First-principles data

(0001)-oriented AlN with three-quarters of a monolayer of fluorine atoms, referenced to the topmost aluminum layer, Cl atom (bonded to Al of the surface) of reacted SiH2Cl2 (split into ClH2Si (on Al and F) and Cl (on Al)), at a coverage of 1.00/nm² by PBEsol ΔSCF on r2SCAN+rVV10 geometries (remark: not checked against measurements; the slab has an unscreened polarization field; other products may be lower) -> Cl 2p3/2 binding energy shift relative to Cl bonded to Si in gas-phase SiH2Cl2 -2.11 eV
(OH + H)/Ge(100)-(2×1) (one pair per dimer, all OH on one side of the row), Cl atom (in Cl3Zr; bonded to Zr; one of 3 alike) of the adsorbed product of the step O-H* + ZrCl4 → O-ZrCl3* + HCl, at a coverage of 0.78/nm² by HSE06 ΔSCF on r2SCAN+rVV10 geometries (remark: not checked against measurements; the product may have lower forms) -> Cl 2p3/2 binding energy shift relative to Cl bonded to Zr in gas-phase ZrCl4 -3.12 eV
amorphous HfO2 bearing 6.7 fluorine atoms per square nanometer, Cl atom (bonded to Ti; Cl-Ti 2.19 Å) of intact adsorbed TiCl4, at a coverage of 0.84/nm² by HSE06 ΔSCF on r2SCAN+rVV10 geometries (remark: not checked against measurements; one small patch, and a learned potential made the glass; the surface is metastable, as it has a lower form; a bond of the surface opens) -> Cl 2p3/2 binding energy shift relative to Cl bonded to Ti in gas-phase TiCl4 -1.89 eV
adsorbate-free (111) surface of CoSi2 with Si/Co/Si as its top three atomic layers, Cl atom (bonded to Si of the surface; one of 2 alike) of reacted PCl3 (split into P (on Co and Si), 2 × Cl (on Si) and Cl (on Co and Si)), at a coverage of 0.91/nm² by PBEsol ΔSCF on r2SCAN+rVV10 geometries (remark: not checked against measurements; other products may be lower) -> Cl 2p3/2 BE shift (after adding the work function of the surface without adsorbates, reference: Cl attached to P in PCl3 vapor) -2.78 eV